Relaxed structures from a DFT study of an As vacancy near the interface of pseudomorphic Al0.25Ga0.75As on GaAs(001)

They can include metastable forms and reference structures, such as a clean host or a free molecule. Learned potentials proposed many of the starting structures, and made any amorphous part.

A periodic cell (Al12As95Ga84, charge +3), relaxed in r2SCAN:
191
Lattice="11.3359 0 0 0 11.3359 0 0 0 34.0223" pbc="T T T"
As 1.391 1.41 0.678
As 7.057 1.402 0.676
As 4.225 4.243 0.672
As 9.899 4.243 0.682
As 1.391 7.071 0.677
As 7.053 7.076 0.679
As 4.23 9.912 0.681
As 9.88 9.908 0.668
Ga 5.645 2.828 2.098
Ga 11.317 2.828 2.107
Ga 2.812 5.659 2.103
Ga 8.481 5.664 2.102
Ga 5.646 8.497 2.107
Ga 11.306 8.493 2.094
Ga 2.813 11.332 2.102
Ga 8.479 11.329 2.103
As 4.234 1.41 3.516
As 9.901 1.408 3.516
As 1.399 4.245 3.519
As 7.066 4.244 3.513
As 4.233 7.076 3.516
As 9.9 7.077 3.517
As 1.393 9.911 3.509
As 7.067 9.913 3.519
Ga 2.821 2.83 4.944
Ga 8.487 2.83 4.941
Ga 5.655 5.663 4.942
Ga 11.322 5.664 4.944
Ga 2.817 8.498 4.938
Ga 8.488 8.498 4.944
Ga 5.654 11.333 4.944
Ga 11.322 11.33 4.942
As 1.407 1.41 6.353
As 7.076 1.412 6.354
As 4.242 4.245 6.355
As 9.909 4.245 6.354
As 1.407 7.08 6.354
As 7.076 7.079 6.354
As 4.239 9.913 6.352
As 9.91 9.913 6.355
Ga 5.663 2.832 7.786
Ga 11.331 2.831 7.785
Ga 2.829 5.666 7.785
Ga 8.497 5.666 7.786
Ga 5.662 8.5 7.784
Ga 11.331 8.5 7.786
Ga 2.829 11.333 7.785
Ga 8.497 11.334 7.786
As 4.25 1.413 9.194
As 9.918 1.413 9.195
As 1.416 4.247 9.195
As 7.084 4.247 9.195
As 4.25 7.081 9.195
As 9.918 7.081 9.195
As 1.416 9.915 9.195
As 7.084 9.915 9.195
Ga 0.004 -0.001 10.628
Ga 5.672 0 10.628
Ga 2.838 2.833 10.628
Ga 8.506 2.833 10.628
Ga 0.004 5.668 10.629
Ga 5.672 5.667 10.628
Ga 2.837 8.502 10.628
Ga 8.507 8.502 10.629
As 1.425 1.414 12.036
As 7.093 1.415 12.036
As 4.26 4.248 12.037
As 9.926 4.249 12.036
As 1.425 7.083 12.037
As 7.093 7.082 12.036
As 4.259 9.917 12.035
As 9.929 9.916 12.038
Ga 2.847 0.002 13.47
Ga 8.515 0.002 13.47
Ga 0.012 2.835 13.468
Ga 5.681 2.836 13.472
Ga 2.847 5.669 13.47
Ga 8.514 5.669 13.471
Ga 0.015 8.504 13.475
Ga 5.68 8.503 13.468
As 4.267 1.417 14.879
As 9.935 1.419 14.877
As 1.433 4.25 14.874
As 7.103 4.251 14.881
As 4.269 7.085 14.876
As 9.935 7.084 14.879
As 1.439 9.92 14.884
As 7.101 9.918 14.874
Ga 0.02 0.007 16.308
Ga 5.69 0.002 16.306
Ga 2.853 2.838 16.308
Ga 8.526 2.838 16.314
Ga 0.021 5.667 16.306
Ga 5.69 5.674 16.309
Ga 2.863 8.504 16.315
Ga 8.52 8.505 16.308
As 1.437 1.424 17.72
As 7.109 1.414 17.716
As 4.273 4.256 17.713
As 9.947 4.254 17.724
As 1.439 7.085 17.712
As 7.11 7.087 17.722
As 4.292 9.918 17.726
As 9.941 9.923 17.712
Ga 2.859 0 19.13
Ga 8.532 0.004 19.144
Ga 5.697 2.841 19.132
Ga 2.862 5.677 19.138
Ga 8.533 5.676 19.148
Ga 0.02 8.502 19.135
Ga 0.028 2.842 19.158
Ga 5.716 8.509 19.165
As 4.279 1.416 20.538
As 7.116 4.251 20.549
As 1.44 9.92 20.541
As 9.949 1.412 20.567
As 1.438 4.281 20.571
As 4.275 7.094 20.558
As 9.951 7.096 20.567
As 7.165 9.908 20.591
Al 5.718 0.012 21.944
Ga 2.88 2.857 21.945
Ga 8.531 2.838 21.974
Al 0.026 5.709 22.012
Al 5.706 5.678 21.96
Ga 2.822 8.485 21.966
Al 0.01 11.297 21.977
Ga 8.607 8.511 22.06
As 1.398 1.446 23.356
As 7.121 1.406 23.381
As 4.293 4.251 23.367
As 9.943 4.261 23.388
As 7.11 7.094 23.39
As 4.296 9.888 23.351
As 1.433 7.134 23.456
As 10.081 9.887 23.529
Ga 3.101 0.253 24.542
Ga 0.019 2.868 24.824
Ga 5.727 2.86 24.782
Ga 2.871 5.662 24.77
Ga 8.544 5.699 24.8
Ga 5.688 8.483 24.828
Ga 8.529 11.301 24.786
Ga 0.291 8.603 25.143
As 9.919 1.414 26.189
As 4.285 1.459 26.238
As 1.422 4.285 26.212
As 7.096 4.289 26.214
As 4.189 7.125 26.206
As 9.96 7.111 26.234
As 7.092 9.919 26.215
Ga 2.5 8.573 27.358
Ga 8.466 2.825 27.647
Ga 2.804 2.859 27.621
Al 5.622 5.688 27.622
Ga 8.481 8.47 27.623
Al 5.636 11.288 27.63
Al 11.199 0.064 27.738
Al 11.294 5.647 27.653
As 4.089 9.871 28.896
As 1.419 1.396 29.025
As 7.041 1.394 29.032
As 4.236 4.249 29.035
As 1.375 7.094 29.008
As 7.049 7.075 29.034
As 9.883 4.229 29.051
As 9.884 9.877 29.061
Ga 2.813 5.681 30.431
Ga 5.564 8.495 30.377
Ga 2.825 11.295 30.439
Ga 8.457 -0.001 30.468
Ga 5.641 2.824 30.461
Ga 11.296 2.816 30.461
Ga 8.464 5.659 30.464
Ga 11.325 8.473 30.476
As 1.394 4.247 31.846
As 7.011 9.896 31.826
As 4.217 1.4 31.857
As 9.889 1.4 31.877
As 7.055 4.239 31.876
As 4.215 7.086 31.861
As 9.883 7.075 31.874
As 1.394 9.911 31.873
Ga 2.805 2.826 33.279
Ga 8.475 2.828 33.297
Al 5.637 5.665 33.279
Al 11.308 5.655 33.281
Ga 2.807 8.496 33.295
Ga 8.448 8.495 33.271
Al 5.638 11.326 33.276
Al 11.311 11.323 33.291

A periodic cell (Al12As95Ga84, charge +2, net moment 1 μB), relaxed in r2SCAN:
191
Lattice="11.3359 0 0 0 11.3359 0 0 0 34.0223" pbc="T T T"
As 1.441 1.421 0.685
As 7.114 1.419 0.681
As 4.278 4.259 0.688
As 9.952 4.261 0.674
As 1.441 7.085 0.682
As 7.113 7.093 0.68
As 4.299 9.933 0.671
As 9.947 9.928 0.687
Ga 2.867 0.005 2.1
Ga 8.525 0.003 2.11
Ga 0.024 2.841 2.107
Ga 5.692 2.835 2.105
Ga 2.856 5.671 2.111
Ga 8.528 5.671 2.102
Ga 0.023 8.503 2.107
Ga 5.694 8.507 2.107
As 4.273 1.422 3.522
As 9.939 1.424 3.521
As 1.435 4.258 3.524
As 7.105 4.258 3.517
As 4.272 7.092 3.52
As 9.939 7.089 3.521
As 1.442 9.925 3.515
As 7.104 9.926 3.524
Ga 0.019 0.003 4.94
Ga 5.683 0.003 4.947
Ga 2.849 2.837 4.944
Ga 8.517 2.838 4.943
Ga 0.015 5.671 4.947
Ga 5.684 5.671 4.942
Ga 2.85 8.505 4.943
Ga 8.517 8.504 4.944
As 1.428 1.422 6.358
As 7.096 1.423 6.359
As 4.262 4.257 6.357
As 9.929 4.256 6.359
As 1.428 7.091 6.358
As 7.095 7.09 6.358
As 4.261 9.924 6.359
As 9.931 9.925 6.356
Ga 2.84 0.002 7.784
Ga 8.509 0.002 7.783
Ga 0.006 2.836 7.784
Ga 5.674 2.837 7.784
Ga 2.84 5.67 7.784
Ga 8.508 5.67 7.784
Ga 0.006 8.505 7.783
Ga 5.674 8.504 7.784
As 4.252 1.422 9.197
As 9.92 1.422 9.197
As 1.418 4.256 9.197
As 7.086 4.256 9.197
As 4.252 7.09 9.198
As 9.92 7.091 9.197
As 1.418 9.924 9.197
As 7.086 9.924 9.197
Ga 5.663 0.002 10.625
Ga 11.332 0.002 10.624
Ga 2.83 2.835 10.625
Ga 8.498 2.836 10.625
Ga 5.664 5.67 10.625
Ga 11.332 5.67 10.625
Ga 2.83 8.505 10.625
Ga 8.498 8.504 10.625
As 1.408 1.421 12.038
As 7.076 1.422 12.037
As 4.243 4.256 12.037
As 9.909 4.256 12.038
As 1.408 7.09 12.037
As 7.076 7.089 12.038
As 4.24 9.924 12.04
As 9.911 9.924 12.037
Ga 2.818 0.002 13.469
Ga 8.489 0.001 13.462
Ga 5.654 2.836 13.465
Ga 11.322 2.836 13.464
Ga 2.821 5.67 13.462
Ga 8.488 5.669 13.467
Ga 5.654 8.503 13.464
Ga 11.322 8.504 13.465
As 4.232 1.423 14.879
As 9.899 1.422 14.876
As 1.4 4.255 14.875
As 7.066 4.254 14.881
As 4.233 7.088 14.877
As 9.9 7.091 14.878
As 1.395 9.922 14.884
As 7.068 9.923 14.875
Ga 5.647 0.001 16.297
Ga 11.304 0.002 16.306
Ga 2.811 2.839 16.304
Ga 8.478 2.831 16.305
Ga 5.642 5.668 16.304
Ga 11.315 5.669 16.297
Ga 2.813 8.5 16.304
Ga 8.478 8.505 16.303
As 1.39 1.419 17.712
As 7.053 1.417 17.719
As 4.223 4.257 17.725
As 9.897 4.254 17.711
As 1.39 7.082 17.717
As 7.055 7.09 17.715
As 4.229 9.923 17.712
As 9.877 9.93 17.727
Ga 2.81 0.005 19.13
Ga 5.633 2.828 19.142
Ga 11.304 2.831 19.131
Ga 8.47 5.664 19.124
Ga 5.636 8.503 19.137
Ga 11.309 8.51 19.123
Ga 8.447 -0.001 19.16
Ga 2.801 5.669 19.15
As 7.053 4.252 20.547
As 9.885 7.095 20.535
As 1.395 9.92 20.544
As 4.216 1.41 20.567
As 9.884 1.418 20.554
As 1.395 4.226 20.566
As 4.214 7.102 20.566
As 6.998 9.936 20.595
Al 11.293 5.657 21.931
Ga 8.441 8.49 21.941
Al 0.008 0.028 21.95
Ga 2.804 2.799 22.009
Ga 8.458 2.828 21.965
Al 5.634 5.67 21.957
Ga 2.837 8.561 21.989
Al 5.543 11.32 22.06
As 9.873 9.963 23.343
As 1.391 1.379 23.442
As 7.046 1.404 23.385
As 4.232 4.249 23.383
As 9.874 4.272 23.359
As 1.433 7.06 23.354
As 7.03 7.101 23.382
As 4.054 9.99 23.565
Ga 11.058 8.253 24.527
Ga 11.295 2.851 24.748
Ga 8.475 0.022 24.818
Ga 5.614 2.797 24.799
Ga 2.804 5.623 24.818
Ga 8.433 5.648 24.776
Ga 5.628 8.561 24.776
Ga 2.423 11.235 25.208
As 4.191 1.377 26.215
As 9.964 1.399 26.191
As 1.415 4.205 26.214
As 7.075 4.206 26.208
As 4.268 7.068 26.179
As 9.881 7.05 26.234
As 7.084 9.916 26.214
Al 0.312 11.315 27.33
Al 5.683 0.031 27.597
Ga 8.542 2.816 27.629
Al 0.028 5.639 27.598
Al 5.717 5.665 27.634
Ga 8.538 8.554 27.642
Ga 2.892 2.844 27.658
Ga 3.075 8.309 27.855
As 10.108 9.978 28.876
As 1.452 1.398 29.001
As 7.114 1.412 29.029
As 9.943 4.257 29.032
As 7.13 7.099 29.033
As 4.301 4.272 29.054
As 1.404 7.068 29.052
As 4.306 9.965 29.075
Ga 8.618 0.007 30.367
Ga 0.024 2.818 30.429
Ga 0.016 8.549 30.442
Ga 2.839 0.023 30.479
Ga 5.711 2.836 30.466
Ga 2.882 5.659 30.484
Ga 8.533 5.674 30.463
Ga 5.731 8.496 30.485
As 7.178 9.943 31.827
As 4.285 1.424 31.874
As 9.956 1.417 31.86
As 1.441 4.237 31.86
As 7.12 4.257 31.877
As 4.283 7.099 31.883
As 9.954 7.105 31.855
As 1.445 9.922 31.881
Al 0.027 0.005 33.292
Al 5.726 0.002 33.262
Ga 2.866 2.837 33.3
Ga 8.534 2.834 33.291
Al 0.031 5.675 33.273
Al 5.699 5.67 33.295
Ga 2.864 8.511 33.308
Ga 8.538 8.509 33.291

A periodic cell (Al12As95Ga84, charge +3), relaxed in HSE06:
191
Lattice="11.3359 0 0 0 11.3359 0 0 0 34.0223" pbc="T T T"
As 1.41 1.414 0.725
As 7.081 1.415 0.719
As 4.258 4.258 0.72
As 9.921 4.254 0.719
As 1.411 7.077 0.726
As 7.078 7.078 0.72
As 4.258 9.924 0.726
As 9.921 9.926 0.725
Ga 2.833 0 2.154
Ga 8.498 0.002 2.155
Ga 5.669 2.835 2.151
Ga 11.334 2.837 2.155
Ga 2.835 5.666 2.155
Ga 8.501 5.667 2.151
Ga 0 8.503 2.154
Ga 5.67 8.501 2.155
As 4.251 1.418 3.55
As 9.918 1.418 3.552
As 1.416 4.252 3.553
As 7.084 4.252 3.551
As 4.251 7.085 3.552
As 9.918 7.085 3.55
As 1.416 9.92 3.553
As 7.084 9.92 3.553
Ga -0.001 0.001 4.973
Ga 5.667 0.001 4.973
Ga 2.834 2.834 4.973
Ga 8.501 2.835 4.973
Ga -0.001 5.669 4.973
Ga 5.668 5.668 4.973
Ga 2.834 8.502 4.973
Ga 8.502 8.502 4.973
As 1.417 1.417 6.377
As 7.084 1.418 6.377
As 4.251 4.252 6.377
As 9.918 4.252 6.377
As 1.416 7.086 6.377
As 7.085 7.085 6.377
As 4.25 9.92 6.377
As 9.919 9.92 6.377
Ga 2.833 0.001 7.792
Ga 8.501 0.001 7.792
Ga -0.001 2.835 7.792
Ga 5.667 2.835 7.792
Ga 2.833 5.669 7.792
Ga 8.501 5.669 7.792
Ga -0.001 8.503 7.792
Ga 5.668 8.503 7.792
As 4.25 1.418 9.201
As 9.918 1.418 9.201
As 1.417 4.252 9.201
As 7.084 4.252 9.201
As 4.25 7.086 9.201
As 9.918 7.086 9.201
As 1.416 9.92 9.201
As 7.085 9.919 9.201
Ga 0 0.001 10.61
Ga 5.668 0.001 10.61
Ga 2.834 2.835 10.61
Ga 8.502 2.835 10.61
Ga -0.001 5.668 10.61
Ga 5.667 5.669 10.61
Ga 2.833 8.503 10.61
Ga 8.501 8.502 10.61
As 1.417 1.417 12.026
As 7.085 1.417 12.026
As 4.251 4.252 12.026
As 9.919 4.252 12.026
As 1.416 7.085 12.026
As 7.084 7.085 12.026
As 4.251 9.92 12.026
As 9.919 9.919 12.026
Ga 2.835 0.002 13.429
Ga 8.502 0.001 13.429
Ga 0 2.834 13.429
Ga 5.668 2.835 13.429
Ga 2.834 5.669 13.429
Ga 8.501 5.668 13.429
Ga 5.667 8.503 13.429
Ga 11.334 8.501 13.429
As 1.417 4.251 14.85
As 1.417 9.919 14.849
As 7.085 9.919 14.85
As 4.251 1.419 14.853
As 9.918 1.418 14.852
As 7.085 4.251 14.852
As 4.251 7.086 14.852
As 9.917 7.085 14.853
Ga 0.001 0 16.244
Ga 5.672 0.003 16.247
Ga 2.835 2.839 16.25
Ga 5.668 5.668 16.248
Ga 11.334 5.664 16.247
Ga 2.833 8.504 16.248
Ga 8.501 2.835 16.252
Ga 8.498 8.501 16.25
As 1.415 1.419 17.672
As 7.084 1.419 17.681
As 4.255 4.253 17.68
As 9.918 4.252 17.681
As 1.415 7.082 17.673
As 7.083 7.081 17.68
As 4.255 9.921 17.673
As 9.918 9.922 17.673
Ga 2.845 0.013 19.059
Ga 8.51 0.005 19.069
Ga 5.674 2.841 19.078
Ga 11.331 2.827 19.069
Ga 2.838 5.674 19.067
Ga 8.496 5.662 19.078
Ga 5.662 8.499 19.067
Ga 11.324 8.492 19.059
As 4.255 1.418 20.515
As 9.918 1.419 20.521
As 1.415 4.253 20.497
As 7.083 4.253 20.525
As 4.254 7.083 20.517
As 9.918 7.081 20.515
As 1.413 9.923 20.477
As 7.084 9.921 20.497
Al 5.692 0.012 21.893
Ga 8.501 2.835 21.918
Ga 2.851 2.864 21.889
Al 11.325 5.644 21.893
Al 5.666 5.67 21.919
Ga 2.817 8.519 21.861
Ga 8.472 8.485 21.889
Al 0.014 11.322 21.873
As 1.373 1.443 23.327
As 1.452 7.062 23.326
As 4.275 9.884 23.326
As 9.893 9.963 23.327
As 7.083 1.416 23.355
As 4.254 4.259 23.358
As 9.92 4.254 23.355
As 7.077 7.083 23.358
Ga 3.14 0.316 24.469
Ga 11.02 8.195 24.468
Ga 0.006 2.873 24.783
Ga 5.69 2.857 24.761
Ga 2.823 5.634 24.785
Ga 8.479 5.646 24.761
Ga 5.702 8.513 24.785
Ga 8.463 11.33 24.783
As 9.898 1.438 26.17
As 1.414 4.254 26.215
As 7.084 4.252 26.212
As 4.268 7.068 26.177
As 7.082 9.922 26.216
As 4.273 1.449 26.251
As 9.887 7.063 26.251
Ga 2.829 2.876 27.645
Al 0.002 5.641 27.632
Al 5.683 5.653 27.647
Ga 8.46 8.507 27.646
Al 5.695 11.334 27.632
Ga 8.483 2.853 27.66
Al 11.02 0.316 27.963
Ga 3.134 8.202 27.968
As 1.463 1.436 29.089
As 7.077 1.415 29.061
As 4.26 4.256 29.063
As 9.921 4.258 29.061
As 1.366 7.058 29.097
As 7.079 7.076 29.063
As 9.9 9.873 29.089
As 4.278 9.97 29.097
Ga 8.477 0.012 30.526
Ga 5.67 2.836 30.506
Ga 11.324 2.859 30.526
Ga 2.848 5.64 30.532
Ga 8.5 5.666 30.506
Ga 5.696 8.488 30.532
Ga 0.009 8.513 30.564
Ga 2.822 11.326 30.564
As 4.255 1.425 31.915
As 9.916 1.42 31.908
As 1.417 4.248 31.928
As 7.085 4.25 31.905
As 4.249 7.086 31.913
As 9.911 7.08 31.915
As 1.417 9.918 31.949
As 7.088 9.918 31.928
Al 5.664 0.005 33.346
Al 5.671 5.665 33.336
Al 11.331 5.672 33.346
Al 11.325 0.011 33.352
Ga 2.838 2.83 33.365
Ga 8.497 2.839 33.352
Ga 2.843 8.493 33.373
Ga 8.506 8.498 33.365

A periodic cell (Al12As95Ga84, charge +2, net moment 1 μB), relaxed in HSE06:
191
Lattice="11.3359 0 0 0 11.3359 0 0 0 34.0223" pbc="T T T"
As 1.412 1.414 0.708
As 7.083 1.412 0.705
As 4.256 4.257 0.707
As 9.924 4.253 0.705
As 1.412 7.076 0.706
As 7.079 7.08 0.707
As 4.26 9.924 0.706
As 9.922 9.924 0.708
Ga 2.836 0 2.133
Ga 8.501 0 2.136
Ga 0 2.835 2.136
Ga 5.669 2.833 2.133
Ga 2.834 5.667 2.136
Ga 8.502 5.667 2.133
Ga 0 8.5 2.133
Ga 5.669 8.502 2.136
As 4.252 1.417 3.54
As 9.919 1.417 3.541
As 1.416 4.251 3.542
As 7.085 4.251 3.54
As 4.251 7.085 3.541
As 9.919 7.084 3.54
As 1.417 9.919 3.539
As 7.084 9.92 3.542
Ga 0 0 4.96
Ga 5.667 0.001 4.961
Ga 2.834 2.834 4.961
Ga 8.502 2.835 4.961
Ga -0.001 5.669 4.961
Ga 5.668 5.668 4.961
Ga 2.833 8.503 4.961
Ga 8.502 8.502 4.961
As 1.416 1.417 6.371
As 7.084 1.418 6.371
As 4.25 4.252 6.371
As 9.918 4.252 6.371
As 1.416 7.086 6.371
As 7.084 7.086 6.371
As 4.25 9.92 6.371
As 9.919 9.92 6.371
Ga 2.833 0.001 7.787
Ga 8.501 0.001 7.787
Ga -0.001 2.835 7.787
Ga 5.667 2.835 7.787
Ga 2.833 5.669 7.787
Ga 8.501 5.669 7.787
Ga -0.001 8.503 7.787
Ga 5.667 8.503 7.787
As 4.25 1.419 9.201
As 9.918 1.419 9.201
As 1.416 4.253 9.201
As 7.083 4.253 9.201
As 4.249 7.087 9.201
As 9.917 7.087 9.201
As 1.416 9.921 9.201
As 7.084 9.921 9.201
Ga 5.667 0.002 10.614
Ga 11.335 0.001 10.613
Ga 2.833 2.836 10.614
Ga 8.5 2.836 10.614
Ga 5.666 5.67 10.613
Ga 11.334 5.67 10.614
Ga 2.832 8.504 10.614
Ga 8.5 8.504 10.614
As 1.415 1.419 12.032
As 7.083 1.419 12.032
As 4.249 4.253 12.032
As 9.917 4.253 12.032
As 1.415 7.088 12.032
As 7.083 7.087 12.032
As 4.248 9.921 12.032
As 9.917 9.921 12.032
Ga 2.833 0.003 13.441
Ga 8.501 0.003 13.439
Ga 5.666 2.837 13.44
Ga 11.334 2.836 13.439
Ga 2.832 5.671 13.439
Ga 8.499 5.67 13.44
Ga 5.665 8.504 13.44
Ga 11.333 8.504 13.441
As 4.248 1.421 14.864
As 9.916 1.421 14.863
As 1.415 4.253 14.861
As 7.083 4.253 14.864
As 4.248 7.088 14.863
As 9.915 7.088 14.864
As 1.414 9.922 14.863
As 7.083 9.921 14.861
Ga 5.669 0.004 16.264
Ga 11.333 0.004 16.266
Ga 2.832 2.84 16.268
Ga 8.499 2.837 16.27
Ga 5.665 5.671 16.267
Ga 11.332 5.668 16.264
Ga 2.831 8.505 16.267
Ga 8.496 8.504 16.268
As 1.412 1.423 17.691
As 7.081 1.42 17.696
As 4.25 4.256 17.696
As 9.916 4.255 17.696
As 1.412 7.084 17.69
As 7.08 7.086 17.696
As 4.253 9.924 17.69
As 9.913 9.924 17.691
Ga 2.839 0.012 19.084
Ga 8.501 0.007 19.097
Ga 5.669 2.841 19.099
Ga 11.33 2.836 19.097
Ga 2.832 5.674 19.095
Ga 8.495 5.667 19.099
Ga 5.662 8.504 19.095
Ga 11.324 8.497 19.085
As 4.25 1.421 20.531
As 9.915 1.422 20.536
As 1.411 4.259 20.529
As 7.08 4.256 20.537
As 4.249 7.088 20.533
As 9.915 7.086 20.531
As 1.413 9.924 20.502
As 7.078 9.925 20.529
Al 5.675 0.016 21.93
Ga 8.497 2.839 21.94
Ga 2.847 2.857 21.923
Al 5.664 5.673 21.937
Al 11.321 5.662 21.93
Ga 2.818 8.518 21.9
Ga 8.48 8.489 21.924
Al 0.009 11.327 21.901
As 1.372 1.438 23.349
As 9.898 9.964 23.349
As 7.08 1.42 23.37
As 4.252 4.263 23.371
As 9.916 4.257 23.37
As 1.443 7.08 23.36
As 7.073 7.085 23.371
As 4.257 9.893 23.359
Ga 3.046 0.24 24.579
Ga 11.097 8.291 24.581
Ga 8.482 0.015 24.801
Ga 5.684 2.858 24.776
Ga 11.321 2.854 24.801
Ga 2.825 5.644 24.801
Ga 8.478 5.652 24.776
Ga 5.691 8.512 24.801
As 9.937 1.399 26.206
As 1.415 4.244 26.218
As 7.087 4.249 26.226
As 4.242 7.094 26.193
As 7.092 9.921 26.218
As 4.271 1.447 26.255
As 9.889 7.064 26.256
Al 0.005 5.644 27.632
Al 5.668 5.668 27.645
Al 5.692 11.331 27.632
Al 11.319 0.016 27.666
Ga 8.511 2.825 27.655
Ga 2.822 2.853 27.662
Ga 8.483 8.513 27.663
Ga 2.983 8.352 27.837
As 1.429 1.397 29.047
As 9.938 9.906 29.047
As 7.083 1.413 29.054
As 4.258 4.257 29.057
As 9.922 4.253 29.054
As 1.373 7.068 29.079
As 7.079 7.077 29.057
As 4.268 9.963 29.079
Ga 2.823 0.008 30.521
Ga 8.508 0.009 30.482
Ga 5.672 2.835 30.491
Ga 11.327 2.827 30.482
Ga 2.847 5.652 30.506
Ga 8.501 5.664 30.491
Ga 5.683 8.489 30.506
Ga 11.327 8.513 30.52
As 4.255 1.423 31.902
As 9.92 1.415 31.895
As 1.414 4.239 31.894
As 7.086 4.249 31.897
As 4.249 7.087 31.901
As 9.913 7.08 31.902
As 1.418 9.918 31.914
As 7.097 9.922 31.894
Al 5.672 0 33.317
Al 11.333 0.003 33.325
Ga 2.836 2.834 33.337
Ga 8.502 2.834 33.331
Al -0.001 5.664 33.317
Al 5.67 5.666 33.319
Ga 2.836 8.5 33.343
Ga 8.502 8.499 33.337

A periodic cell (Al12As95Ga84, charge +1), relaxed in HSE06:
191
Lattice="11.3359 0 0 0 11.3359 0 0 0 34.0223" pbc="T T T"
As 1.406 1.389 0.687
As 7.072 1.384 0.673
As 4.243 4.227 0.68
As 9.918 4.226 0.68
As 1.4 7.037 0.67
As 7.074 7.058 0.687
As 4.253 9.899 0.681
As 9.915 9.898 0.684
Ga 5.664 2.81 2.103
Ga 11.332 2.813 2.112
Ga 2.828 5.644 2.108
Ga 8.5 5.645 2.107
Ga 5.664 8.482 2.113
Ga 11.33 8.47 2.101
Ga 2.832 11.314 2.109
Ga 8.493 11.314 2.108
As 4.246 1.399 3.523
As 9.911 1.399 3.522
As 1.41 4.234 3.526
As 7.078 4.232 3.519
As 4.243 7.066 3.522
As 9.913 7.065 3.524
As 1.411 9.895 3.516
As 7.078 9.902 3.526
Ga 2.831 2.82 4.946
Ga 8.497 2.821 4.945
Ga 5.664 5.654 4.943
Ga 11.333 5.655 4.947
Ga 2.83 8.488 4.945
Ga 8.499 8.488 4.946
Ga 5.664 11.323 4.947
Ga 11.332 11.319 4.94
As 1.411 1.406 6.359
As 7.079 1.408 6.363
As 4.246 4.242 6.362
As 9.913 4.242 6.362
As 1.411 7.076 6.363
As 7.079 7.075 6.361
As 4.245 9.909 6.362
As 9.914 9.91 6.361
Ga 5.665 2.83 7.783
Ga 11.333 2.829 7.782
Ga 2.832 5.664 7.783
Ga 8.499 5.664 7.783
Ga 5.665 8.497 7.782
Ga 11.333 8.498 7.783
Ga 2.83 11.331 7.782
Ga 8.5 11.332 7.782
As 4.246 1.417 9.201
As 9.914 1.417 9.201
As 1.412 4.251 9.201
As 7.08 4.251 9.201
As 4.246 7.085 9.202
As 9.914 7.085 9.201
As 1.412 9.919 9.201
As 7.08 9.919 9.201
Ga 5.666 0.005 10.62
Ga 11.334 0.005 10.62
Ga 2.832 2.839 10.62
Ga 8.5 2.839 10.62
Ga 5.666 5.673 10.62
Ga 11.334 5.674 10.621
Ga 2.831 8.507 10.62
Ga 8.501 8.507 10.62
As 1.413 1.426 12.04
As 7.08 1.427 12.041
As 4.247 4.26 12.041
As 9.914 4.261 12.04
As 1.412 7.096 12.043
As 7.081 7.094 12.04
As 4.246 9.929 12.04
As 9.916 9.929 12.042
Ga 2.833 0.015 13.458
Ga 8.501 0.015 13.457
Ga -0.001 2.848 13.455
Ga 5.667 2.849 13.459
Ga 2.833 5.682 13.457
Ga 8.5 5.682 13.458
Ga 5.666 8.516 13.455
Ga 11.335 8.519 13.463
As 4.246 1.436 14.881
As 9.915 1.438 14.879
As 1.414 4.268 14.877
As 7.083 4.271 14.884
As 4.249 7.104 14.88
As 9.913 7.104 14.882
As 1.415 9.943 14.887
As 7.081 9.936 14.877
Ga 5.668 0.021 16.29
Ga 11.335 0.033 16.299
Ga 2.832 2.858 16.295
Ga 8.505 2.859 16.297
Ga 0 5.69 16.291
Ga 5.669 5.694 16.297
Ga 2.836 8.524 16.296
Ga 8.497 8.525 16.297
As 7.083 1.44 17.713
As 1.407 1.461 17.73
As 4.246 4.281 17.718
As 9.919 4.283 17.722
As 1.414 7.108 17.714
As 7.08 7.114 17.728
As 4.255 9.946 17.72
As 9.917 9.947 17.715
Ga 2.827 0.028 19.118
Ga 8.506 0.033 19.126
Ga 5.672 2.866 19.119
Ga 2.833 5.701 19.133
Ga 8.508 5.704 19.137
Ga 5.668 8.536 19.146
Ga 11.332 8.526 19.125
Ga 0.002 2.892 19.156
As 4.243 1.45 20.538
As 7.082 4.286 20.55
As 1.415 9.944 20.546
As 9.92 1.451 20.557
As 1.399 4.343 20.601
As 4.236 7.121 20.569
As 9.928 7.119 20.57
As 7.11 9.944 20.569
Al 5.68 0.044 21.929
Ga 2.845 2.895 21.937
Al 11.309 11.329 21.948
Ga 8.507 2.879 21.959
Al 5.665 5.702 21.956
Ga 2.775 8.5 21.983
Ga 8.537 8.532 22.004
Al 0.016 5.796 22.062
As 1.371 1.464 23.343
As 7.062 1.464 23.36
As 4.235 4.307 23.382
As 9.933 4.291 23.385
As 7.086 7.104 23.383
As 4.278 9.903 23.352
As 9.958 9.947 23.443
As 1.345 7.288 23.569
Ga 3.084 0.28 24.525
Ga 8.486 0.044 24.747
Ga 5.687 2.905 24.776
Ga 11.312 2.861 24.818
Ga 2.774 5.709 24.774
Ga 8.538 5.723 24.797
Ga 5.713 8.534 24.816
Ga 0.096 8.909 25.201
As 9.94 1.368 26.195
As 4.287 1.457 26.236
As 1.418 4.254 26.216
As 7.13 4.263 26.209
As 4.271 7.067 26.178
As 9.959 7.145 26.217
As 7.131 9.924 26.215
Al 0.026 11.016 27.323
Ga 2.78 2.798 27.643
Ga 8.521 2.794 27.628
Al 5.67 5.62 27.634
Al 11.304 5.653 27.597
Al 5.698 11.31 27.598
Ga 8.491 8.446 27.66
Ga 3.028 8.261 27.856
As 1.353 1.224 28.871
As 7.077 1.394 29.032
As 4.235 4.208 29.032
As 9.925 4.224 29.029
As 9.939 9.889 28.997
As 1.366 7.031 29.074
As 7.06 7.036 29.053
As 4.268 9.937 29.051
Ga 11.33 2.717 30.366
Ga 2.783 11.324 30.443
Ga 8.518 11.313 30.43
Ga 5.66 2.805 30.464
Ga 2.838 5.607 30.486
Ga 8.499 5.626 30.467
Ga 5.675 8.457 30.485
Ga 11.31 8.501 30.48
As 1.391 4.159 31.827
As 4.23 1.383 31.857
As 9.919 1.381 31.861
As 7.077 4.219 31.878
As 4.237 7.054 31.884
As 9.912 7.052 31.874
As 1.413 9.894 31.883
As 7.098 9.898 31.859
Ga 2.826 2.8 33.295
Ga 8.501 2.803 33.295
Al 5.665 5.639 33.297
Al 11.333 5.611 33.263
Ga 2.824 8.474 33.312
Ga 8.498 8.472 33.303
Al 5.66 11.306 33.274
Al 11.33 11.311 33.294
